Computed values

formula	method	log10 of the gate threshold voltage drift in mV	log10(J_gate in A/cm2)	log₁₀ of the random telegraph noise (RTN) in µV
fourfold vacancy beside Al in HfO2, 4 nm on 1.4 nm of SiO2	r²SCAN (Freysoldt)	1.65	-3.10	3.33